Calculated properties

| Crystal | Space group | System | Functional | Energy relative to the unstrained cell [meV/atom] | Mean in-plane stress, positive in tension [GPa] |
|---|---|---|---|---|---|
| alpha-quartz silica | P3$_2$21 | +1% biaxial strain in the (0001) plane | non-SCC DFTB (tight binding) | 0.557 | 0.721 |